formula & symmetry & system & functional & remark & result \\
\hline
α-Al2O3 & R-3c & F on O's site next to a vacancy of Al, charge -1, spin 1/2, about C1 symmetry, nucleus: Al with 6 O at 1.75 to 2.08 Å, 1.94 Å from the atom with the most spin & r²SCAN on HSE06 geometries & - & quadrupole coupling eQVzz/h of ²⁷Al -5.62 MHz; net spin on the atom (in its Voronoi cell) -0.006 electrons \\
bare Rh(111) facet & - & reaction Cl* + H* → HCl (ligand's removal by adsorbed hydrogen; following HCl → Cl* + H*), cell cross-section 0.99 nm² parallel to the surface & rev-vdW-DF2//r²SCAN+rVV10 & not checked against measurements; its electronic state is in doubt; r2SCAN+rVV10's magnetism here may be an artefact & activation barrier 1.50 eV; reverse barrier (from an intermediate) 0.04 eV; overall barrier (largest rise from any state to a later one, desorption included) 1.82 eV \\
Y:ZrO₂, tetragonal P42/nmc, 6.25% cation-site substitution with 1.56% compensating and 3.12% additional uncompensated O-site vacancies & - & zero stress, one Zr₃₀Y₂O₆₁ special quasirandom structure (SQS) & HSE06 on r²SCAN+rVV10 geometries & not checked against measurements & highest filled level relative to the polar Pca21 phase's (aligned at the anions) 0.04 eV; lowest empty level relative to the polar Pca21 phase's (aligned at the anions) 0.22 eV \\
rhombohedral Co₃ZrB₂ & R3̄m & r2SCAN-optimized geometry & PBEsol + Boltzmann transport with a constant relaxation time & the same calculation in r2SCAN missed its lab check on Hall coefficients for a constant mean free path; so anisotropic that a polycrystal's value can lie far from the mean & ordinary weak-field Hall coefficient at 295 K (negative if electron-like) (field along a) 3.96 ×10⁻¹⁰ m³/C; ordinary weak-field Hall coefficient at 295 K (negative if electron-like) (field along c) -3.42 ×10⁻¹⁰ m³/C; ordinary weak-field Hall coefficient at 295 K (negative if electron-like) (averaged over directions) 1.50 ×10⁻¹⁰ m³/C \\
w-AlN with 6.25% Si and 2.08% compensating vacancies on the cation sublattice & - & zero stress, one Al₄₄Si₃N₄₈ special quasirandom structure (SQS) & r²SCAN+rVV10 & - & longitudinal sound speed along c at open circuit 11.09 km/s \\
amorphous In-Ga-Zn-O (In:Ga:Zn = 5:1:3) & - & Ga atom (bonded to 4 O; 3.85 Å from the defect) at interstitial H (charge -1; as H on metal; nearest metals In at 1.8 Å, In at 2.3 Å, In at 2.4 Å, Zn at 2.7 Å and In at 3.4 Å) & HSE06 on r²SCAN geometries & such values missed their lab check; a learned potential made the glass; usually not the lowest form at this charge; includes a lasting rearrangement of the glass & quadrupole coupling C_Q of ⁷¹Ga -8.4 MHz \\
amorphous InGaZnO4 of low density (5.53 g/cm³) & - & O atom (bonded to 2 In and 1 Zn; to 3 In without the defect; 2.87 Å from the defect) at an O vacancy holding one H (charge -1; as H on metal; the missing O was bonded to 3 In and 1 Ga; nearest metals Ga at 1.9 Å, In at 2.6 Å, In at 2.7 Å, In at 3.1 Å and Ga at 3.2 Å) & HSE06 on r²SCAN geometries & such values missed their lab check; a learned potential made the glass; metals trap two of the electrons, and in HSE06 such forms are almost never as stable as charge +1; includes a lasting rearrangement of the glass & quadrupole coupling C_Q of ¹⁷O 2.81 MHz \\
oxygen vacancy in amorphous gallium–zinc oxide (Ga:Zn atomic ratio 1:2) & - & N = 156 atoms, sample 2 & r²SCAN + transition-state theory & a learned potential made the glass; not checked against measurements; corrected for the glass's own relaxation & log10 of the defect's diffusivity in cm²/s (charge +2, at 100 °C) -26.3; log10 of the defect's diffusivity in cm²/s (charge +2, at 200 °C) -21.2; log10 of the defect's diffusivity in cm²/s (charge +2, at 300 °C) -17.9; log10 of the defect's diffusivity in cm²/s (charge +2, at 400 °C) -15.5 \\
a parallel bilayer of WSe2 in AbA BcB stacking & - & at +2% biaxial strain, sites lettered from the bottom, anions in capitals & r²SCAN+rVV10 & not checked against measurements & interlayer spacing between the facing atomic planes 3.253 Å; electrostatic potential step (vacuum above minus below) -53.9 mV; interlayer shear mode of rigid layers 14.2 cm-1; interlayer breathing mode of rigid layers 24.7 cm-1; splitting of the top two valence bands at K 61 meV; mean electrostatic potential at the upper layer's atoms minus the lower's -53.1 mV \\
bare Cu(100) & - & ordered monolayer of the carboxylic acid C3H6O2 (R-COOH → RCOO* + ½ H2, R = ethyl), 5.26 molecules per nm², 2 per cell & BEEF-vdW on rev-vdW-DF2 geometries & not checked against measurements & reaction energy per molecule (from the uncoated surface and the gas, negative if favourable) -0.74 eV; work function of the uncoated surface 4.74 eV \\
Mo (110), bare & - & reaction GaCl3 → GaCl2* + Cl* at a full inhibitor layer of butanethiol (bound by BuSH → C4H9S* + ½ H2; 5.9 per nm²), less one molecule per cell,, cell footprint 1.54 nm² & optB88-vdW//r²SCAN+rVV10 & not checked against measurements; the inhibitors move aside, over an unknown barrier; the top may be a constrained point on the way into the layer & transition-state energy (relative to the separated reactants) -1.01 eV \\
amorphous In-Ga-Zn-O (In:Ga:Zn = 1:2:1) & - & Zn atom (with a share of the trapped electrons; neighbours O at 1.98, 2.12 and 2.18 Å; nearest metal Zn at 2.47 Å; 3.6 Å from the defect) at interstitial H (charge -1; as a hydroxyl; nearest metals Ga at 2.5 Å, Ga at 2.6 Å, Ga at 2.6 Å, In at 2.7 Å and Ga at 3.4 Å) & r²SCAN & a learned potential made the glass; metals trap two of the electrons, and in HSE06 such forms are almost never as stable as charge +1; includes a lasting rearrangement of the glass & gain of s electrons in the atom's sphere (relative to the same atom without the defect) 0.12 \\
w-AlN & - & sodium in an interstitial position (Naᵢ), defects of charge +1, no scattering by free electrons or holes, mean over crystal directions & r²SCAN + T-matrix and Boltzmann transport & this method missed its lab check on dopants that give free carriers; the defect's scattering is probably a little low & threshold defect concentration (lowering the lattice thermal conductivity at 300 K by 10%) 1.3e+19 cm⁻³; threshold defect concentration (lowering the lattice thermal conductivity at 300 K by 50%) 2.1e+20 cm⁻³ \\
hexagonal WC & P6̄m2 & free-standing [21̄1̄0] NW (diameter 0.85 nm), longitudinal transport at 300 K, one 16-atom W₈C₈ unit per period, from projections onto atom-centered spheres & r²SCAN & magnetic here, unlike the bulk, perhaps spuriously; functionals differ widely on its moments; its moments gain little, and may vanish with more k-points; another spin state competes & share of the ballistic conductance (on the undercoordinated atoms) 75.0 % \\
OH-terminated amorphous TiO₂ (4.1 OH nm⁻²) & - & reaction O-H* + Ru(dmbd)(CO)3 → O-Ru(CO)3(dmbd·H)* (Ru(dmbd)(CO)3 = tricarbonyl(2,3-dimethylbutadiene)ruthenium), cell footprint 1.46 nm² & ωB97M-V//r²SCAN+rVV10 & r2SCAN+rVV10 missed its lab check on barriers; a lower path may exist; one patch of a glass that a learned potential made & transition-state energy (relative to the separated reactants) -0.13 eV \\
clean NiSi(010) surface (indexed in Pnma with b as the shortest axis) & - & Si atom (in Cl2HSi; bonded to H and 2 Cl, and to Si of the surface) of reacted SiHCl3 (split into Cl2HSi (on Ni and Si) and Cl (on Si)), areal coverage of 0.89 per square nanometer & RPBE ΔSCF on r²SCAN+rVV10 geometries & its lab check passed, but had no case like this; the thin slab distorts; the surface is metastable, as it has a lower form; other products may be lower & core-level Si 2p3/2 binding energy (from the Fermi level, calibrated to one measured line) 101.34 eV; core-level Si 2p3/2 binding-energy shift (relative to the substrate's own line) 1.66 eV \\